[rev-vdW-DF2] HCOOH* dissociation to HCO* + OH* on Rh(111) with 1.9 acac/nm² preadsorbed, 1.57 nm² cell, acac: acetylacetonate (remark: this method missed its lab check on clean surfaces' barriers): forward activation barrier from the adsorbed reactant = 0.38 eV, E_a,rev (from separately adsorbed products) = 0.45 eV
[r²SCAN+rVV10//rev-vdW-DF2] reaction Ru(C6H6)(chd)* → Ru(chd)* + C6H6* on Ru(0001) precovered with 7.5 CO per nm², 1.59 nm² cell, chd: 1,3-cyclohexadiene (remark: the same calculation in rev-vdW-DF2 missed its lab check on clean surfaces' barriers; the path may rise further; only an estimate, as no saddle converged): forward activation barrier from the adsorbed reactant = 0.87 eV